Formula; Symmetry; Theory; Result
NiCo4VS8; R3m; r2SCAN+U and HSE06; "elastic constant C44 60.1 GPa; elastic constant C55 41.0 GPa; elastic constant C66 51.9 GPa; elastic constant C15 -18.4 GPa; elastic constant C25 1.2 GPa; elastic constant C35 3.1 GPa"
orthorhombic Ba4Ga3Pt; Pmm2; PBEsol + SOC; "λ 0.81; relative contribution of the three lowest phonon branches to λ 25 %; superconducting transition temperature 2.8 K; superconducting critical temperature Tc (anisotropic calculation) 2.8 K; Tc^McMillan 2.9 K; critical temperature Tc estimated with the Allen–Dynes equation 3.1 K"